{"formula": "the reaction Ta(CH3O)4N* → Ta(CH3O)3N* + CH3O* on N-terminated ε-TaN(10-11)", "xc": "rev-vdW-DF2", "length of the breaking Ta-O bond in the transition state [Å]": 2.86, "magnitude of the imaginary frequency at the transition state in the rigid-slab approximation [cm-1]": 75, "net charge on the adsorbate at the saddle point (Bader partitioning) [e]": -1.27, "zero-point energy correction to the forward activation energy [eV]": -0.07}
{"formula": "an O vacancy near the interface of GeO2 on Ge(110)", "case": "2.0 Å into the amorphous GeO2 from interface 1, at a site bonded to 2 Ge", "xc": "HSE", "remark": "one site in one model; shallow levels aren't counted", "single stable charge state over the full range of E_F in the Ge gap [e]": 0.00}